crystal & case & method & remark & result & experiment \\
\hline
single-layer GaS contacted by IrTe$_2$ & - & r2SCAN+rVV10 with HSE06 band edges & this method failed a lab check: a barrier's change between two contacts, against spectra & electron Schottky barrier 1.249 eV; hole Schottky barrier 2.025 eV & - \\
InAlP$_2$ (110) covered by ScAs & - & r2SCAN with HSE06 band edges & this method failed a lab check: a barrier's change between two contacts on one III–V crystal; this method failed a lab check: a barrier's change between two nitrides or other such compounds on Si or Ge & electron Schottky barrier 1.04 eV; hole Schottky barrier 1.20 eV & - \\
SiGe (001) covered by CoAl & - & r2SCAN with HSE06 band edges & this method failed its lab check & electron Schottky barrier 0.58 eV; hole Schottky barrier 0.45 eV & - \\
GaN (0001) covered by TiCu$_2$Al & - & r2SCAN with HSE06 band edges & this method failed its lab check & electron Schottky barrier 0.57 eV; hole Schottky barrier 2.58 eV & - \\
Fd-3m YRh2(100) on P42/nmc ZrO2(001) & - & r2SCAN+rVV10 with HSE06 band edges & this method failed a lab check: a barrier's change between two metals on one substrate & electron Schottky barrier 1.25 eV; hole Schottky barrier 4.45 eV & - \\
hexagonal VP (10-10)/rhombohedral RbNdSe$_2$ (0001) & - & r2SCAN+rVV10 with HSE06 band edges & this method failed a lab check: a barrier's change between two metals on one substrate; 4f levels left out & electron Schottky barrier 2.46 eV; hole Schottky barrier 0.05 eV & - \\
6H-SiC (000-1) covered by IrSn & - & r2SCAN with HSE06 band edges & this method failed its lab check & electron Schottky barrier 1.60 eV; hole Schottky barrier 1.31 eV & - \\
6H-SiC (000-1) covered by WGe$_2$ & - & r2SCAN with HSE06 band edges & this method failed its lab check & electron Schottky barrier 1.41 eV; hole Schottky barrier 1.50 eV & - \\
O interstitial at the C49-TiSi$_2$(010)/Si(001) interface & 1.69·10¹⁴ at./cm² & HSE06 & another sort of site lies lower; an idealized interface; the same calculation in r2SCAN failed its lab check & electron barrier height 0.78 eV; Schottky barrier height for holes 0.37 eV & - \\
Y5Si3 on Si(001), with segregated As & - & r2SCAN with HSE06 band edges & this method failed its lab check & electron Schottky barrier 0.17 eV; hole Schottky barrier 0.95 eV & - \\
monoclinic CuAl (001)/palmierite-type Ba$_3$V$_2$O$_8$ (01-12) & - & r2SCAN+rVV10 with HSE06 band edges & this method failed a lab check: a barrier's change between two metals on one substrate & electron Schottky barrier 0.82 eV; hole Schottky barrier 4.52 eV & - \\
trigonal HfTe$_2$ (0001)/tetragonal SnO$_2$ (110) & - & r2SCAN+rVV10 with HSE06 band edges & this method failed a lab check: a barrier's change between two metals on one substrate & electron Schottky barrier -0.22 eV; hole Schottky barrier 3.08 eV & - \\
amorphous Si0.6Al0.4O1.1N0.47 on GaN & - & r2SCAN with hybrid band edges & a learned potential made the glass; this method failed a lab check: barrier for electrons & conduction band lineup (Si$_{0.6}$Al$_{0.4}$O$_{1.1}$N$_{0.47}$ measured from GaN) 2.781 eV & - \\
ZrO$_2$ (001) (baddeleyite structure) covered by Re (0001) & - & r2SCAN+rVV10 with HSE06 band edges & - & electron Schottky barrier 1.47 eV & - \\
monoclinic Hf$_2$Te (001)/tetragonal AuI (001) & - & r2SCAN+rVV10 with HSE06 band edges & this method failed a lab check: a barrier's change between two metals on one substrate & electron Schottky barrier 1.48 eV; hole Schottky barrier 0.62 eV & - \\
hexagonal NbSi$_2$ (0001)/tetragonal BaTe$_3$ (101) & - & r2SCAN+rVV10 with HSE06 band edges & this method failed a lab check: a barrier's change between two metals on one substrate & electron Schottky barrier 0.70 eV; hole Schottky barrier 0.69 eV & - \\
Ni substituting for Co at the sevenfold-coordinated CoSi$_2$(001)/Si(001) interface & 1.69·10¹⁴ at./cm² & r2SCAN & an idealized interface; this method failed its lab check & electron barrier height 0.46 eV; Schottky barrier height for holes 0.31 eV & - \\
rhombohedral Pt$_2$Te$_3$ (0001)/trigonal SnSe$_2$ (0001) & - & r2SCAN+rVV10 with HSE06 band edges & this method failed a lab check: a barrier's change between two metals on one substrate & electron Schottky barrier 0.43 eV; hole Schottky barrier 0.84 eV & - \\
cubic LaB$_6$ (111)/InSe (0001) [P-6m2] & - & r2SCAN+rVV10 with HSE06 band edges & this method failed a lab check: a barrier's change between two metals on one substrate & electron Schottky barrier -0.39 eV; hole Schottky barrier 1.49 eV & - \\
3C-SiC (001) covered by Al & - & r2SCAN with HSE06 band edges & this method failed its lab check & electron Schottky barrier 0.81 eV; hole Schottky barrier 1.41 eV & Al on SiC (3C): Schottky barrier for electrons 0.16 eV (n-type, as-deposited contact); Al on SiC (6H): Schottky barrier for holes 1.45 eV (p-type, C-V) \\
C15 YNi$_2$ (110)/zinc-blende ZnTe (110) & - & r2SCAN+rVV10 with HSE06 band edges & this method failed a lab check: a barrier's change between two metals on one substrate & electron Schottky barrier 0.96 eV; hole Schottky barrier 1.07 eV & - \\
Hf$_{0.6}$Ho$_{0.4}$O$_{1.8}$–GaN interface & - & r2SCAN with hybrid band edges & a learned potential made the glass; this method failed a lab check: barrier for electrons; 4f levels left out & conduction band lineup (Hf$_{0.6}$Ho$_{0.4}$O$_{1.8}$ measured from GaN) 1.686 eV & - \\
trigonal Sc$_2$C (10-10)/trigonal SiO$_2$ (10-10) & - & r2SCAN+rVV10 with HSE06 band edges & this method failed a lab check: a barrier's change between two metals on one substrate & electron Schottky barrier 1.84 eV; hole Schottky barrier 6.03 eV & - \\
Ta$_{0.6}$Mg$_{0.4}$O$_{1.9}$–GaN interface & - & r2SCAN with hybrid band edges & a learned potential made the glass; this method failed a lab check: barrier for electrons & conduction band lineup (Ta$_{0.6}$Mg$_{0.4}$O$_{1.9}$ measured from GaN) 1.849 eV & - \\